compound & space group & case & method & result \\
\hline
Au2O3 & Fdd2 & at 2 GPa & DFT (PBEsol) & d$_{max}$ from O to its first coordination shell 2.055 Å; ΔV/V -2.119 % \\
orthorhombic VAsO$_{5}$ & Pmn2$_{1}$ & - & PBE+D3(BJ) & d$_{max}$ from O to its first coordination shell 2.015 Å \\
orthorhombic MgZnO$_{2}$ (magnesium zinc oxide) & Pmn2$_{1}$ & -1% biaxial strain in the (001) plane & DFT (PBEsol) & d$_{max}$ from O to its first coordination shell 2.020 Å; out-of-plane strain ε$_{⊥}$ for the (001) orientation 1.428 % \\
orthorhombic W$_{2}$TeO$_{9}$ & Cmmm & -1.2% uniaxial strain along [001] & DFT (PBEsol) & d$_{max}$ from O to its first coordination shell 1.914 Å; average Poisson strain 0.065 % \\